Pt (111), bare, full inhibitor layer of butylphosphonic acid (bound by BuPO3H2 → PC4H10O3* + ½ H2), 1.67 nm² cell, 4.8 molecules per nm² by r2SCAN+rVV10 (remark: the full layer is bonded otherwise than a lone molecule) => mean length of the C-Pt bonds to the surface 2.07 Å, mean Bader charge of a molecule's largest adsorbed fragment -0.02 e, change in the cell's dipole moment from the uninhibited surface (positive if its positive end points outward) -0.55 e Å